Compound	Symmetry	experimental value	Theory	Formation energy from the elements [eV/atom]
F4K3S2Sb	C2	-	r2SCAN meta-GGA	-2.2
NiSc6Si2	I4/mcm	-	DFT (PBE)	-0.5
V2CCl2	P-3m1	-	r2SCAN+rVV10	-1.2
manganous fluoride	Pbcn	MnF2 (P42/mnm): formation enthalpy = -189 kcal/mol, or -2.73 eV/atom (single crystal, 298 K)	r2SCAN meta-GGA	-2.9